Simulation summary

We ran rev-vdW-DF2 on an ordered monolayer of the phosphonic acid C2H7O3P (R-PO(OH)2 → RPO3H* + H*, R = ethyl, H* on a surface anion) on pristine (101) face of TiO2 in the anatase structure (Γ = 5.17 molecules nm⁻², 2/cell) (remark: this kind of calculation missed its lab check; protons moved, so the layer isn't quite the equation's product) and found that its adlayer thickness from the outermost atom of the uncoated surface to that of the adsorbates, disregarding hydrogen is 5.2 Å.

When MgZn2-type Na2Ba (crystal structure from r2SCAN) is calculated with DFT (r2SCAN) (remark: a lower, magnetic state may exist), the (ρ₀λ)_a, constant mean free path is 33.3 ×10⁻¹⁶ Ω m², the c-axis ρ₀λ figure of merit in the constant-mean-free-path approximation is 55.5 ×10⁻¹⁶ Ω m² and the ratio λ/⟨σ⟩ of mean free path to direction-averaged conductivity (constant λ) is 38.4 ×10⁻¹⁶ Ω m².

When the fcc Cu(111)/hcp Ru(0001) (4 atomic layers)/fcc Cu(111) stack (layers named in order from the bottom, domain matching 13:12:13 in surface cells, strain within 1.8%, close-packed rows offset in azimuth by 16° then 16° relative to the preceding layer, two leads crystallographically aligned) is calculated with RPBE (remark: the same calculation in r2SCAN missed its lab check; an idealized interface), the W_ad of the Ru/upper Cu interface is 2.54 J/m^2.

We ran HSE06 on r2SCAN+rVV10 geometries on Mg:ZrO2 in the antipolar Pbca phase, 3.12 cation% Mg, with compensating V_O on 1.56% of O sites (Zr31MgO63 SQS supercell, one configuration, matched to the polar phase's (111) plane at -3% biaxial strain, own lowest-energy orientation) (remark: not checked against measurements) and found that its computed E_gap (counting any defect levels) is 5.29 eV.

When the gas-phase dissociative ionization e⁻ + Sn(OtBu)2 → Sn(OtBu)⁺ + OtBu + 2 e⁻ is calculated with PBE0-D3(BJ)//ωB97X-D3(BJ) (remark: not checked against measurements), the thermodynamic threshold (T = 0 K) is 9.67 eV.

When H2 adsorbed on Cu (100), bare (simulation cell cross-section 1.01 nm²) is calculated with rev-vdW-DF2//r2SCAN+rVV10 (remark: this method missed its lab check on desorption), the non-dissociative adsorption energy (negative if bound) is 0.05 eV.

When a Ge atom (bonded to 3 Si at 2.37 to 2.42 Å and 1 Ge at 2.38 Å; 3.9 Å from the defect's centre; 4.9 Å into the Si0.75Ge0.25 from the interface) at a Si vacancy (charge -2; 4.8 Å into the Si0.75Ge0.25 from the interface) in a stack of SiO2 on Si0.75Ge0.25(001) strained to Si is calculated with r2SCAN ΔSCF on HSE06 geometries (remark: atoms' shifts narrowly missed their lab check; one small model of the interface; the alloy is an ordered stand-in), the Ge 2p CLS vs. the same atom with the defect absent is -0.95 eV.

When a free pair of neutral calcium and yttrium atoms (lowest electronic state found, relative to the separated-atom limit) is calculated with scalar-relativistic CCSD(T) (remark: not checked against measurements; less sure, as one determinant describes the pair poorly), the interatomic potential at 2.2 Å is 2.940 eV and the interatomic potential at 2.4 Å is 1.832 eV.

When polar orthorhombic (Pca21) ZrO2 with Se on 1.56% of the anion sites (Zr32O63Se supercell, zero stress) is calculated with r2SCAN+rVV10, the crystal density is 6.063 g/cc and the effective polar phonon frequency is 300 1/cm.

When Zr on Si's site in beta-Si3N4 [P63/m] (charge 0, atom: N with 2 Si at 1.68 to 1.69 Å and 1 Zr at 2.00 Å, 2.0 Å from the defect) is calculated with HSE06 ΔSCF on r2SCAN geometries (remark: such values missed their lab check), the N 1s XPS chemical shift vs. the equivalent site in the defect-free crystal is -0.82 eV and the ΔE_B(N 1s) relative to the perfect-crystal N site average is -1.12 eV.

We ran DFT (PBEsol) on La–Gd co-doped polar o-phase ZrO2 (Pca2_1) with La on 3.12% and Gd on 3.12% of cation sites, compensated by vacancies on 1.56% of O sites (zero pressure, one Zr30LaGdO63 SQS) and found that its mean strain-clamped static permittivity, electronic plus ionic is 26.9, its long-axis (a) static dielectric constant, strain-clamped is 23.2, its κ along b (static, fixed strain) is 28.5 and its static k value along the polar c axis at fixed strain is 29.1.

We ran rev-vdW-DF2 with HSE06 band edges on I on the Ge site (I(Ge)) in ordered Ge0.25Si0.75 [P-4m2] (ordered alloy, chemical potentials referenced to the elemental phases) (remark: not checked against measurements) and found that its E_form (E_F at midgap) is 3.28 eV and its q minimizing the formation energy E_f(q) at E_F = E_g/2 above the VBM is 1 e.

When RhCl(PF3)2 on the (111) surface of rhodium precovered with 5.1 C2H5 species per nm² (cell cross-section 1.57 nm^2) is calculated with r2SCAN+rVV10//rev-vdW-DF2 (remark: the slab's lower magnetic state isn't used; a rough estimate, and no saddle), the penetration barrier through the adlayer, relative to the gas-phase molecule is 0.28 eV.

When a Zn atom (bonded to 4 O at 1.98 to 2.06 Å) in amorphous phase of In-Ga-Zn-O with 4:2:3 cation stoichiometry (non-defective cell, melt-quench realization 1) is calculated with HSE06 on r2SCAN geometries (remark: such values missed their lab check; a learned potential made the glass), the ⁶⁷Zn NQCC (C_Q) is -12.6 MHz.

We ran RPBE//rev-vdW-DF2 on SiI2CH3* -> SiICH3* + I* on PtSi(011) with Si termination, in the b < a < c setting (remark: no saddle, as the path falls straight to the products) and found that its ΔE_max of the proposed path vs. adsorbed reactant is 0.49 eV.

We ran LAK on r2SCAN geometries on an O atom (bonded to 2 In and 1 Zn; to 3 In and 1 Zn without the defect; 2.65 Å from the defect) at an O vacancy (charge +2; the missing O was bonded to 2 In and 1 Ga; nearest metals In at 2.2 Å, Ga at 2.3 Å, In at 2.4 Å, In at 3.3 Å and Ga at 3.6 Å) in amorphous InGaZnO4 of low density (5.53 g/cm³) (remark: such values missed their lab check; a learned potential made the glass) and found that its ¹⁷O QCC (C_Q) is 6.35 MHz.

We ran r2SCAN on PBEsol geometries on randomly distributed O interstitials in CuAl2 [I4/mcm] (2.9 defects per 100 lattice sites) and found that its approximate relative contribution of copper to the PDOS at E_F is 54 %, its approximate relative contribution of aluminum to the PDOS at E_F is 44 % and its approximate relative contribution of oxygen to the PDOS at E_F is 2 %.

When joint attack of aqueous HF and H3O⁺ on cluster-modeled low-k organosilicate (Si(CH3)2(OH)-OH) with Si-O bond rupture (reactants plus 3 explicit H2O, preformed etchant complex conc. 1 M, direct non-adduct route) is calculated with PBE0-D3(BJ)/SMD//B3LYP-D4 (remark: this method missed its lab check), the reactant-complex free energy at 25 °C, referenced to the free reactants is 7.6 kJ/mol, the ΔG(25 °C) for separated reactants → TS (Si–O cleavage with Si–F formation and 3 H transfers) is 60.3 kJ/mol and the relative Gibbs energy of the post-reaction complex (25 °C, separated reactants as zero) is -15.3 kJ/mol.

We ran optB88-vdW//PBE0-D3(BJ) on the gas-phase reaction Pt(CH3)3Cp → Pt(CH3)2 + cyclo[CH(CH3)CHCHCHCH] (remark: not checked against measurements) and found that its Δ_rH(298 K) is 119.7 kJ/mol.

When NH3(ads) on NiSi(111), mixed Ni–Si termination (cell cross-section 1.16 nm^2) is calculated with rev-vdW-DF2 (remark: not checked against measurements), the average binding energy per adsorbate at 0.9 per nm², with negative meaning bound is -1.17 eV.

We ran scalar-relativistic r2SCAN on a free pair of neutral phosphorus and cesium atoms (best candidate found for the electronic ground state) and found that its highest occupied orbital eigenvalue ε_H at 2 Å is -4.05 eV, its highest occupied orbital eigenvalue ε_H at 2.2 Å is -3.88 eV, its highest occupied orbital eigenvalue ε_H at 2.4 Å is -3.54 eV and its highest occupied orbital eigenvalue ε_H at 2.6 Å is -3.24 eV.

We ran transition-state theory with Eckart tunneling on PBE0-D3(BJ)//ωB97X-D3(BJ) on the gas-phase reaction Al(CH3CH(CH3)O)(CH3)2 + SiH3OSiOSiH3 → Al(Si(CH3)(OSiH3)2)(CH3CH(CH3)O)(CH3) (second reactant: a molecular model of a twofold Si, which is a silylene; surface modeled: silica) (remark: not checked against measurements; overstated, as the saddle lies below the reactants) and found that its log10(k_∞/cm³ molecule⁻¹ s⁻¹) at 100 °C is -10.8, its log10(k_∞/cm³ molecule⁻¹ s⁻¹) at 200 °C is -12.1, its log10(k_∞/cm³ molecule⁻¹ s⁻¹) at 300 °C is -12.9 and its log10(k_∞/cm³ molecule⁻¹ s⁻¹) at 400 °C is -13.4.

We ran ωB97M-V/C-PCM//B3LYP-D4 with no outer waters on the aqueous equilibrium [Hf(C2H3O2)(OH)3(H2O)2] + C2H4O2 ⇌ [Hf(C2H3O2)2(OH)2(H2O)2] + H2O (ligand, in any protonation state: acetate) (remark: not checked against measurements, and ωB97M-V/SMD's mean absolute error on binding constants is 8.1 log units) and found that its decadic logarithm of K_eq at 25 °C is 3.1.

When the band of the N-H stretch of NH bonded to Al and Hf (one mode per cell) at the reacting site after the step N-H* + Hf(NMe2)4 → N-Hf(NMe2)3* + HNMe2 on NH2/H-terminated AlN(10-10) (one NH2 on each surface Al, one H on each surface N) (supercell cross-section 0.9 nm²) is calculated with DFT (PBEsol) (remark: the product may have lower forms), the wave number (harmonic) is 3305 1/cm.